Formula	Symmetry	Case	Method	Calculated band gap [eV]
AuSi<sub>2</sub>Y<sub>2</sub>	P4/mbm	(100) slab, thickness t = 13.6 Å	sX-LDA	0.00
MnN<sub>2</sub>Ni	I-42d	(110) slab, thickness t = 6.0 Å	DFT (PBEsol)	0.00